When LiGeP (P3m1, trigonal) is calculated with DFT-PBEsol, the electron effective mass is 0.40 m_e.

When Al$_5$P$_3$AsSb (R3m, rhombohedral) is calculated with MS1, the electron effective mass is 0.34 m_e.

When InTl$_3$F$_4$ (I4mm, tetragonal) is calculated with r2SCAN+rVV10, the electron effective mass is 0.35 m_e.

We ran hybrid DFT (HSE06) on strontium magnesium fluoride (I4$_1$/a, tetragonal) and found that its electron effective mass is 0.53 m_e.